Simulation summary

formula  symmetry  system  method  remark  result
dissociation of Mo(NH)(PF$_{3}$)* into Mo(PF$_{3}$)* and NH* on Mo/N-terminated β-Mo$_{2}$N(001)  -  -  harmonic transition-state theory on rev-vdW-DF2  this method missed its lab check on barriers; close to its periodic image, so may depend on the cell's size; only an estimate, as no saddle converged  log10 of the forward rate constant in s⁻¹ (200 °C) 10.9; log10 of the forward rate constant in s⁻¹ (300 °C) 11.6; log10 of the forward rate constant in s⁻¹ (400 °C) 12.0; log10 of the backward rate constant in s⁻¹ (300 °C, per site at unit coverages) 13.1
metathesis reaction Nb(CH$_{3}$)$_{3}$F$_{2}$ + Al(CH$_{3}$)$_{3}$ → Nb(CH$_{3}$)$_{4}$F + Al(CH$_{3}$)$_{2}$F in the gas phase  -  -  ωB97X-D3(BJ)  -  Nb-F distance (reacting bond in the first reactant) 1.89 Å; Nb-F Mayer bond order (reacting bond in the first reactant) 0.97; Hirshfeld charge on the Nb in the first reactant 0.90 e; Al-C distance (reacting bond in the second reactant) 1.96 Å; Al-C Mayer bond order (reacting bond in the second reactant) 1.05; Hirshfeld charge on the Al in the second reactant 0.59 e
carbon at an interstitial site near the interface of nitrided SiO$_{2}$ with the polar basal faces of 4H-SiC  -  1.8 Å into the amorphous SiO2 from interface 1, the Si face, (0001), of 4H-SiC against nitrided SiO2, bonded to 1 C + 1 H at charge +2, bonded to 1 C + 2 Si at charge -2, Fermi level at the VBM of 4H-SiC, against graphite  HSE  one site in one model; not checked against measurements  formation energy (charge -1) 3.53 eV
wurtzite AlN  P6$_{3}$mc  W atom occupying an Al lattice site (W$_{\mathrm{Al}}$), net charge +2, 1 unpaired e⁻, 1E20 defects/cc, free-carrier scattering omitted  r²SCAN + T-matrix and Boltzmann transport  this method missed its lab check on dopants that give free carriers; the defect's scattering is probably a little low; leaves out scattering by the defect's spin or reorientation; the force constants are rough  lattice thermal conductivity at 300 K (perpendicular to c) 89.0 W/(m K); lattice thermal conductivity at 300 K (along c) 95.1 W/(m K)
amorphous mixed oxide of indium, gallium and zinc in the atomic proportions 1:2:1  -  Ga atom (bonded to 4 O at 1.81 to 1.91 Å), quenched sample no. 5, free of defects  r²SCAN  such values missed their lab check; a learned potential made the glass  quadrupole coupling C_Q of ⁷¹Ga 12.0 MHz; field-gradient asymmetry η 0.30
reaction Ir(cyclo[CCH2CH2CHCHCH2CH2CH])(Cp)* → Ir(Cp)* + cyclo[CCH2CH2CHCHCH2CH2CH]* on Ir(211)  -  -  r²SCAN+rVV10//rev-vdW-DF2  the same calculation in rev-vdW-DF2 missed its lab check; the barrier may be far too high, as the path may not begin at the reactant's lowest pose  activation barrier from the adsorbed reactant 0.86 eV
tetragonal (P42/nmc) HfO2 with Y on 6.25% of the cation sites, Ce on 3.12% of the cation sites and compensating vacancies on 1.56% of the O sites  -  stress-free, one quasi-random Hf29Y2CeO63 cell  DFT-LDA  not checked against measurements  mean optical permittivity 5.23
cubic ordered In$_{0.25}$Al$_{0.75}$As  P-43m  Cd atom occupying an Al lattice site (Cd$_{\mathrm{Al}}$), ordered alloy, chemical potentials referenced to the elemental phases  r²SCAN with HSE06 band edges  not checked against measurements  formation energy with Fermi level in mid gap 1.04 eV; most stable charge with Fermi level in mid gap -1 e
α-Al$_{2}$O$_{3}$  R-3c  La atom occupying an Al lattice site adjacent to a Ca atom occupying an Al lattice site (La$_{\mathrm{Al}}$–Ca$_{\mathrm{Al}}$), charge 0, spin 1/2, about C1 symmetry, nucleus: Al with 6 O at 1.80 to 1.99 Å, 1.96 Å from the atom with the most spin  PBEsol on HSE06 geometries  the isotropic part lacks core polarization  isotropic ²⁷Al hyperfine coupling a -12.5 MHz; axial ²⁷Al hyperfine coupling b (A∥ = a + 2b) 0.62 MHz
Cu diffusion along the coincidence interface of Ru(0001) with TiN(001)  -  near-coincidence 16:11 cell, rotated through 4.3°, TiN layer under 3.1% and -0.2% in-plane strain  r²SCAN  this method missed its lab check; an idealized interface  migration barrier of the pair of substitutional Cu and a vacancy on Ru sites (along [2-1-10]) 2.84 eV; migration barrier of the pair of substitutional Cu and a vacancy on Ru sites (along [01-10]) 2.84 eV
Se(NiPr$_{2}$)⁻ + H dissociation channel of electron attachment to an isolated SeH(NiPr$_{2}$) molecule  -  -  ωB97M-V//ωB97X-D3(BJ)  not checked against measurements  thermochemical threshold energy at 0 K 1.29 eV
W substituting for Ni at the Σ5 (210)[001] symmetric tilt grain boundary in CsCl-type NiAl  -  5.45 solute atoms per nm²  PBEsol + Landauer transport  the same calculation in r2SCAN missed its lab check on pure metals' clean boundaries; the solute changed the boundary's structure; may not be converged  specific resistance added to the clean boundary's 0.842 fΩ m²; specific resistance 1.62 fΩ m²; mean electron reflection probability 62.4 %; Landauer conductance per area 0.3842 ×10¹⁵ S/m²
reaction Ru(chd)(CO)3* → Ru(CO)3* + chd* on Ru(0001) precovered with 7.5 CO per nm²  -  1.59 nm² cell, chd: 1,3-cyclohexadiene  rev-vdW-DF2  this method missed its lab check on clean surfaces' barriers; the barrier may be too high, as the path starts above the reactants' lowest state; the path may rise further; only an estimate, as no saddle converged  activation barrier from the adsorbed reactant 2.63 eV; energy of the transition state relative to the gas-phase reactant -0.76 eV
tetragonal Al-Ti compound Al$_{3}$Ti  I4/mmm  unsupported (112) film with a thickness of 1.83 nm, made, D0₂₂ (tI8) structure, thickness 8 atomic layers  PBEsol on rescaled r²SCAN geometries  this method missed its lab check on elements' work functions  work function 4.18 eV
tetragonal tantalum nitride Ta$_{4}$N$_{5}$  I4/m  Hf atom occupying a Ta lattice site (Hf$_{\mathrm{Ta}}$)  RPBE on r²SCAN geometries  not checked against measurements  solution energy (against bulk Hf and bulk Ta) -1.25 eV
3C-SiC  -  B atom occupying a Si lattice site adjacent to a B atom occupying a C lattice site (B$_{\mathrm{Si}}$–B$_{\mathrm{C}}$), 3C polytype, charge -1, spin 1/2, about C3v symmetry, nucleus: Si with 4 C at 1.89 to 1.90 Å, 4.66 Å from the atom with the most spin, mean of 3 alike  r²SCAN on HSE06 geometries  the isotropic part lacks core polarization  isotropic ²⁹Si hyperfine coupling a -28.3 MHz; axial ²⁹Si hyperfine coupling b (A∥ = a + 2b) -3.73 MHz